DFT results

With LAK on r²SCAN geometries, we obtain for a Zn atom (bonded to 5 O; to 4 O without the defect; 3.60 Å from the defect) at an O vacancy holding one H (charge -1; as H on metal; the missing O was bonded to 2 In and 2 Zn; nearest metals Zn at 1.7 Å, Zn at 2.0 Å, In at 2.1 Å, In at 2.1 Å and In at 3.1 Å) in non-crystalline In–Ga–Zn oxide with [In]:[Ga]:[Zn] = 1:1:2 (remark: such values missed their lab check; a learned potential made the glass; it may ionize in a larger cell; metals trap two of the electrons, and in HSE06 such forms are almost never as stable as charge +1) a quadrupole coupling C_Q of ⁶⁷Zn of -16.1 MHz.